Compound; Space group; Functional; Result; measured
tetragonal NbP (niobium phosphide); I4₁md; r²SCAN; "mass per unit volume 6.44 g/cm³; E_hull (compound itself excluded from the hull) -166 meV atom⁻¹; cohesive energy per atom 6.02 eV atom⁻¹; DOS at the Fermi level 0.05 per eV per atom"; density = 6.54 g/cm³ (β, X-ray)
rhombohedral aluminum molybdenum oxide (AlMo₇O₁₂); R3̄; r²SCAN+U; "mass per unit volume 6.41 g/cm³; E_hull (compound itself excluded from the hull) 20 meV atom⁻¹"; -
Mn3AlAs3; P63mc; r²SCAN+rVV10; net spin moment 0.00 μ_B/atom; -
1T-chromium disulfide; -; r²SCAN+rVV10; volume 17.2 Å^3/atom; -